Computed values

We ran r2SCAN meta-GGA on the Cd_W defect in ditungsten carbide (P-31m) (remark: not checked against measurements) and found that its defect formation energy of dissolved Cd, chemical potentials fixed by bulk Cd and bulk W is 2.54 eV.
We ran HSE06 hybrid DFT on V_O with NH added near the Al₂O₃/Si(001) interface (0.2 Å inside the amorphous Al₂O₃ layer from interface 1, the top (001) Si face) (remark: one site in one model; the passivant doesn't stay bonded at the defect; its rebonding leaves an atom further out short of a bond) and found that its total spin magnetization in charge state -2 is 0.00 Bohr magnetons.
When the dissociation of adsorbed Hf(NH₃)I into adsorbed Hf(NH₃) and I on the Hf/N-terminated HfN(100) surface is calculated with harmonic transition-state theory on optB88-vdW//rev-vdW-DF2 (remark: the same calculation in rev-vdW-DF2 missed its lab check on barriers; a lower minimum than the products' lies just after the saddle), the common logarithm of the rate constant of the back reaction in s⁻¹ per site, at 300 °C and unit coverages is 13.1.
We ran PBE0-D3(BJ)/SMD//B3LYP-D4 on the aqueous cleavage of the Si-O bond of Si(OH)3-OH by water (helped by acetic acid) (3 additional explicit water molecules, 1 M etchant, associative pathway, not the lowest path found) (remark: this method missed its lab check) and found that its Gibbs free energy barrier at 25 °C (largest rise from the reactants or any preceding minimum) is 70.9 kJ/mol.
We ran GGA-PBEsol on the band of the Si-O stretch of OH bonded to Si (mixed with the bend of OH bonded to Si; motion of the slab's own bonds; the highest in wavenumber of 3 such; one mode per cell) at the reacting site before the step O-H* + O-SiMe2(NMe2)* → (O)2SiMe2* + HNMe2 (earlier: SiMe2(NMe2)2 binds at O-H and loses NMe2 as HNMe2) on SiO₂ (amorphous, surface OH: 4.1 nm⁻²) (slab model with a cell area of 1.5 nm²) (remark: such values missed their lab check in r2SCAN+rVV10; one small patch, and a learned potential made the glass) and found that its harmonic vibrational frequency is 1054 1/cm.
We ran DD-PBE0 on HSE06 geometries on the Ni_B defect in zinc-blende boron nitride (charge 0, spin 3/2, about Td symmetry, nucleus: Ni with 4 N at 1.79 Å, part of the defect and with the most spin) (remark: transition-metal guests' couplings missed their lab check; the orbital term is left out, and may be large) and found that its ⁶¹Ni anisotropic hyperfine interaction constant b (A∥ = a + 2b) is 0.00 MHz.
When PtCl₂(CO) + PH₃ → PtH(PH₂)Cl₂(CO) (gas phase, oxidative addition) is calculated with PBE0-D3(BJ)//ωB97X-D3(BJ) (remark: the same calculation in ωB97M-V missed its lab check on activation energies), the enthalpic barrier at 298 K from infinitely separated reactants along the singlet reaction path is -82.2 kJ/mol.
We ran HISS on the W_Hf-Si_Hf complex in baddeleyite-type hafnium oxide (overall spin moment 0 μB when the defect charge is +2, 1 μB when it is +1) (remark: the host also self-traps holes; such values missed their lab check) and found that its PL band width W(0 K) for hole capture by the +1 state is 0.56 eV.
When an ordered monolayer of the amine C6H7N (R-NH2 → RNH2*, R = phenyl) on bare AlN(10-10) (4.32 molecules per nm², 2 per cell) is calculated with rev-vdW-DF2 (remark: not checked against measurements; protons moved, so the layer isn't quite the equation's product), the per-molecule reaction energy ΔEr (from the uncoated surface and gaseous reactant, ΔEr < 0 favorable) is -2.86 eV and the energy change per unit area on reaction of the gas with the uncoated surface (negative if energy is released) is -12.4 eV/nm².
We ran CCSD(T)//ωB97X-D3(BJ) on the gas-phase dissociative ionization e⁻ + TiCl3(NMe2) → TiCl2(NMe2)⁺ + Cl + 2 e⁻ (remark: not checked against measurements; some of this molecule's thresholds have a large triples correction) and found that its thermochemical threshold Eth(0 K) is 11.75 eV.
We ran r2SCAN meta-GGA on an O atom (bonded to 3 Ga at 1.89 to 1.90 Å) in a-InGaO (In:Ga = 1:5) (melt-quench model no. 4, without defects) (remark: such values missed their lab check; a learned potential made the glass) and found that its ¹⁷O quadrupolar coupling constant C_Q is 4.71 MHz and its EFG tensor asymmetry is 0.39.
We ran harmonic transition-state theory on optB88-vdW//rev-vdW-DF2 on the reaction SiH3SiH2SiH2* → SiH2SiH2* + SiH3* on Si-terminated HfSi(210) (axes b < c < a) (remark: the same calculation in rev-vdW-DF2 missed its lab check on barriers; an adsorbate has partly split; no saddle was found on the path) and found that its log10 of the forward rate constant in s⁻¹ at 200 °C is 8.5, its log10 of the forward rate constant in s⁻¹ at 300 °C is 9.5 and its log10 of the forward rate constant in s⁻¹ at 400 °C is 10.1.
We ran rev-vdW-DF2//r2SCAN+rVV10 on the etch step (*Si)2(*SiH)Si• + IF5(g) → (*Si)2(*SiH)SiF + IF4(g) (the dangling bond taking F from IF5) on Si(100)-(2×1), with one H on each dimer atom (1.18 nm² cell) (remark: not checked against measurements; other bonds change too) and found that its reaction energy from separated reactants to separated products is -1.92 eV, its reaction energy before product desorption (relative to isolated reactants) is -3.22 eV and its desorption energy E_des of the volatile product is 1.31 eV.
We ran rev-vdW-DF2 on SiH3SiH2SiH2 adsorbed on Si-terminated CoSi2(111) precovered with 3.6 CO per nm² (1.12 nm² cell) and found that its sum of net atomic Bader charges over the adsorbate is -0.03 e, its ΔΦ_ads is -0.43 eV and its highest harmonic vibrational frequency of the adsorbate is 2165 1/cm.
We ran optB88-vdW//rev-vdW-DF2 on the reaction TiI4* + H* → TiI3* + HI* on Al-terminated γ-TiAl(110) precovered with 8.8 H per nm² (periodic surface cell of 1.37 square nanometres) (remark: the same calculation in rev-vdW-DF2 missed its lab check on clean surfaces' barriers; the barrier may be too high, as the path starts above the reactants' lowest state; the layer rearranges into a higher form than its reference, and a lower one may exist; the path's real top is probably higher; only an estimate, as no saddle converged) and found that its transition-state energy relative to the separately adsorbed reactants is 2.52 eV.
We ran CCSD(T)//ωB97X-D3(BJ) on the gas-phase formation of CoI(CO)₃ and Al(CH₂CHCH₂)I₂ from Co(CH₂CHCH₂)(CO)₃ and AlI₃ via ligand exchange (remark: not checked against measurements; a large T1 diagnostic) and found that its heat of reaction ΔH at 298 K is 101.9 kJ/mol.
We ran rev-vdW-DF2 on the elementary step CCCHCHO* + O* → CCCHCO* + OH* on Ir(100) and found that its C-H bond length in the transition state (breaking bond) is 1.52 Å, its H···O distance in the TS geometry (bond making) is 1.14 Å, its rigid-slab imaginary frequency at the first-order saddle point, given as a positive number is 962 1/cm, its net charge on the adsorbate at the saddle point (Bader partitioning) is -1.38 e and its ΔZPE‡ (forward) is -0.14 eV.
When an O vacancy with added N near the interface of amorphous Al2O3 on amorphous InGaZn4O7 (1.0 Å into the amorphous InGaZn4O7 from interface 1) is calculated with HISS (remark: one site in one model; a metastable level in HSE06; includes a wider rearrangement of the stack; the same calculation in HSE06 missed its lab check), the (+4/+3) charge transition level above the a-InGaZn₄O₇ VBM is 1.26 eV and the (+3/+2) charge transition level above the a-InGaZn₄O₇ VBM is 1.34 eV.
When the band of the symmetric N-C stretch of CH3 bonded to N (2 modes per cell) at the reacting site before the step N-Hf(NH2)(NMe2)2* + NH3 → N-Hf(NH2)2(NMe2)* + HNMe2 (earlier: Hf(NMe2)4 binds at N-H and loses NMe2 as HNMe2, then NH3 replaces the grafted group's NMe2 with NH2, releasing HNMe2) on (0001) face of beta-Si₃N₄ carrying 6.0 NH₂ sites and 6.0 NH sites per nm² (slab model with a cell area of 1.5 nm²) is calculated with r2SCAN+rVV10, the mean bond distance of the stretching bonds is 1.446 Å, the k∥ (Cartesian, interatomic, along the bond) is 20.3 eV/Å² and the assigned motion's contribution to the vibrational band is 68 %.
We ran spin-polarized r2SCAN+rVV10 on geometries relaxed without spin on an MFM capacitor at 0 V (ferroelectric: Pca21 ZrO₂ (111), both electrodes: Pd (111)) (6 cation layers thick, fcc Pd strained to match the film, abrupt interfaces, single domain, polarization referenced to cubic fluorite) (remark: the same calculation in r2SCAN+rVV10 missed its lab check; includes any change in the interface's bonding) and found that its change in electron barrier height on polarisation reversal (pointing away from the electrode minus towards it) is 0.16 eV.
We ran harmonic transition-state theory on RPBE//rev-vdW-DF2 on SiH₂I₂* dissociation to SiHI₂* + H* on the (111) face of Si-terminated NiSi₂ carrying 1.7 PF₃ per nm² (periodic surface cell of 1.15 square nanometres) (remark: any barrier to entering the layer is left out) and found that its log10 of the reactive sticking coefficient at 300 °C, neglecting site blocking by the layer is -12.4.
When the N_O-Cl_O complex in alpha-alumina (R-3c) (charge +1, spin 1/2, about C1 symmetry, nucleus: N with 4 Al at 1.91 to 2.02 Å, part of the defect and with the most spin) is calculated with HSE06 hybrid DFT, the local p-channel spin population (PAW-sphere projection) is 0.529 electrons.
We ran HSE06 hybrid DFT on hydrogen interstitial defect in a-In-Ge-O, In/Ge = 5/1 (average over 6 sites with 2 In around the site) (remark: a learned potential made the glass; not checked against measurements; in r2SCAN it would probably ionise first at some sites) and found that its lowest single-jump barrier, M–H → M′–H, charge -1 is 0.83 eV.
When the etch step (*NH)(*O)Si(OH)2 + H2O(g) → (*NH)Si(OH)3 + *OH (H2O breaking the Si-O back bond, with a neighbouring group of the surface as the proton's relay; once the site has reacted with 1 H2O) on amorphous Si2N2O with 1.7 NH2, 3.4 OH and 3.4 NH per nm² (at the Si that starts bonded to O at 1.62, O at 1.63, O at 1.66 and N at 1.71 Å, whose 1.66 Å bond breaks, 1.18 nm² cell) is calculated with transition-state theory on RPBE//r2SCAN+rVV10 (remark: r2SCAN+rVV10 missed its lab check on barriers; its edge-sharing tetrahedra may be unusually reactive; one patch of a glass that a learned potential made; one site of one small amorphous model; the surface is metastable, as it has a lower form), the log10 of the rate of passage through the TS in s⁻¹ per free site from the gas-phase reactant at 1 Torr and 250 °C is -15.9, the log10 of the rate of passage through the TS in s⁻¹ per free site from the gas-phase reactant at 1 Torr and 600 °C is -8.8, the decadic logarithm of the barrier-crossing rate constant in s⁻¹ from the adsorbed state at 25 °C is -24.7, the decadic logarithm of the barrier-crossing rate constant in s⁻¹ from the adsorbed state at 250 °C is -9.0 and the decadic logarithm of the barrier-crossing rate constant in s⁻¹ from the adsorbed state at 600 °C is -0.7.
We ran RPBE on Ga diffusion along the coincidence interface of Rh(111) with Ti-terminated TiN(111) (matched at 16:13 surface cells, rotated by 13.9°, TiN strained by -0.4% and -0.4%) (remark: the same calculation in r2SCAN missed its lab check; an idealized interface; metastable, as the host can rebuild around the defect) and found that its Em of the substitutional Ga–Rh vacancy pair along [-101] is 1.59 eV and its Em of the substitutional Ga–Rh vacancy pair along [1-21] is 1.59 eV.
We ran r2SCAN meta-GGA on the N_O-N_O complex in cubic yttrium oxide (charge +1, C2 symmetry, atom: the other of the defect's two N, with 1 N and 3 Y as neighbours) and found that its on-site force constant along the stiffest axis (all other atoms fixed) is 31.5 eV/Å², its self-force constant along the middle principal axis with the rest of the lattice frozen is 8.80 eV/Å² and its minimum principal value of the onsite force-constant tensor Φii (all other atoms clamped) is 3.89 eV/Å².
We ran harmonic transition-state theory on r2SCAN+rVV10//rev-vdW-DF2 on the splitting of C₂H₅* into CH₃* and CH₂* on the NiAl(100) surface with aluminum as the outermost layer (remark: the same calculation in rev-vdW-DF2 missed its lab check on barriers) and found that its log10 of the forward rate constant in s⁻¹ at 200 °C is -5.5, its log10 of the forward rate constant in s⁻¹ at 300 °C is -2.2, its log10 of the forward rate constant in s⁻¹ at 400 °C is 0.1 and its common logarithm of the rate constant of the back reaction in s⁻¹ per site, at 300 °C and unit coverages is -8.8.
When heavily doped GaP (F-43m) with 3.12% substitution of Ga by Cd ([Cd] = 7.7×10²⁰ cm⁻³) (periodic charge-neutral doping, pristine r2SCAN lattice constants, SOC not included) is calculated with LAK on r2SCAN geometries (remark: not checked against measurements), the shift of the lowest VBM sublevel (doped − undoped) is -0.627 eV, the weight of the lowest split VBM level in the spectral function is 9 %, the energy of the second-lowest VBM-derived level in the doped crystal relative to the undoped VBM is 0.136 eV and the share of the valence-band-edge spectral weight in the second-lowest split level is 90 %.
We ran r2SCAN+rVV10//rev-vdW-DF2 on Al(CH₃)₂Cl* dissociation to Al(CH₃)₂* + Cl* on the (110) face of Al-terminated Al₃Ti carrying 8.6 CH₃ per nm² (periodic surface cell of 1.4 square nanometres) (remark: the same calculation in rev-vdW-DF2 missed its lab check on clean surfaces' barriers; the layer has a lower arrangement that the search missed; the saddle has no imaginary mode on a rigid slab; the surface itself rearranges; the layer rearranges into a lower form than its reference; the layer is metastable; a reactant or product has no intact minimum; the clean surface's value is doubtful) and found that its ΔETS relative to the clean surface (gas-phase reference for both) is 3.41 eV.
When cubic SrTiO3 (Pm-3m) with Sn on 12.5% of the Ti sites (2.1×10²¹ cm⁻³) (periodic array of neutral dopants, at the undoped r2SCAN lattice, no spin-orbit coupling) is calculated with HSE06 on r2SCAN geometries (remark: not checked against measurements; forms that distort the whole host were lower), the ΔE of the lowest split CBM level (doped minus undoped) is -24.525 eV, the lowest-sublevel spectral weight of the split conduction band minimum (CBM) is 10 %, the ΔEC on doping, 2nd-lowest sublevel of the split edge is 0.079 eV, the unfolding weight of the second CBM sublevel in order of increasing energy is 61 %, the doping-induced shift of the third-lowest CBM sublevel is 0.773 eV and the spectral weight of level 3 (third-lowest in energy) of the split conduction band edge is 25 %.
When a Si vacancy near the SiO₂/relaxed Si₀.₂₅Ge₀.₇₅(001) interface (1.0 Å into the Si0.25Ge0.75 from interface 1, at a site bonded to 1 Ge + 1 O + 2 Si) is calculated with HSE06 hybrid DFT (remark: one site in one model; one charge is only metastable; the defect moves or rebonds away from this site; includes a wider rearrangement of the stack; its rebonding leaves an atom further out short of a bond; not converged with the cell's size; this method missed its lab check), the -2/-3 CTL relative to the Si₀.₂₅Ge₀.₇₅ VBM is 1.81 eV, the trap depth below the Si₀.₂₅Ge₀.₇₅ conduction band edge, -2/-3 transition is -0.98 eV, the (-2/-3) charge transition level above the a-SiO₂ VBM is 6.17 eV and the Ec − E(-2/-3), amorphous SiO₂ is 1.31 eV.
We ran r2SCAN meta-GGA on bcc W Σ5 (210)[001] symmetrical tilt grain boundary with S impurity (lowest-energy site, one solute atom per 0.90 nm²) and found that its distance from the S solute to the nearest W atom is 2.37 Å, its net atomic charge of the S solute (Bader) is -1.20 e and its V_Voronoi of the S solute is 15.1 Å³.